1. o-HfO2 [Pca21, #29], tantalum-hydrogen pair (Ta_Hf–H_i), charge -2, C1 symmetry, local vibrational mode: the 2nd highest of 3: PBEsol at r2SCAN's lattice harmonic frequency 1288 cm^-1
2. amorphous SiO2 slab bearing 4.1 OH per square nanometer of surface, band of the bend of OH bonded to Hf and Si (one mode per cell) at the reacting site before the step O-H* + O-HfBr3* → (O)2HfBr2* + HBr (earlier: HfBr4 binds at O-H and loses Br as HBr), in-plane cell area of 1.5 nm²: r2SCAN+rVV10 (remark: such values missed their lab check in r2SCAN+rVV10; one small patch, and a learned potential made the glass) harmonic vibrational frequency 1205 cm^-1, vibrational wavenumber in the harmonic approximation with hydrogen exchanged for deuterium 926 cm^-1
3. (0001) surface of β-Si3N4 bearing 6.0 NH2 and 6.0 NH per square nanometer, band of the Si-N stretch of NH bonded to Hf and Si (one mode per cell) at the reacting site after the step N-H* + Hf(NEtMe)4 → N-Hf(NEtMe)3* + HNEtMe, in-plane cell area of 1.5 nm²: r2SCAN+rVV10 (remark: such values missed their lab check in r2SCAN+rVV10; the product may have lower forms) harmonic vibrational frequency 886 cm^-1
4. clean Ru(0001) surface, band of the antisymmetric N-H stretch of NH2 bonded to two Ru (one mode per cell) at the reacting site before the step NH2* → NH* + H* (earlier: NH2 is adsorbed alone), in-plane cell area of 1.0 nm²: PBEsol (remark: such values missed their lab check in r2SCAN+rVV10) harmonic vibrational frequency 3408 cm^-1
5. clean p(2×2)-reconstructed Si(100) surface with asymmetric dimers, band of the bend of CH bonded to two C and Hf (the 2nd highest in wavenumber of 6 such; one mode per cell) at the reacting site after the step HfCp(NMe2)3 → Hf(C5H5)(NMe2)2* + NMe2*, in-plane cell area of 1.2 nm²: r2SCAN+rVV10 (remark: the product may have lower forms) harmonic vibrational frequency 1282 cm^-1, vibrational wavenumber in the harmonic approximation with hydrogen exchanged for deuterium 1005 cm^-1
6. HfZrO4 [Pc], N on O's site next to W on Hf's site, polar orthorhombic phase, Hf and Zr in alternate (001) planes, charge 0, at a 3-fold site of O, C1 symmetry, local vibrational mode: the only one, mainly a stretch of W-N: HSE06 at r2SCAN's lattice (remark: its lab check passed, but had no case like this) harmonic frequency 991 cm^-1